zinc-blende gallium arsenide, defect pair of zinc substituting for gallium and an arsenic vacancy, charge +1, spin 1/2, about Cs symmetry, nucleus: As with 4 Ga at 2.45 to 2.46 Å, 6.19 Å from the atom with the most spin; HSE06 (remark: this charge is never the stable one; the isotropic part lacks core polarization; in a test radical the isotropic part was over 25% off the all-electron value); principal ⁷⁵As hyperfine value (smallest in size) 23.5 MHz; principal ⁷⁵As hyperfine value (middle in size) 24.3 MHz; principal ⁷⁵As hyperfine value (largest in size) 36.6 MHz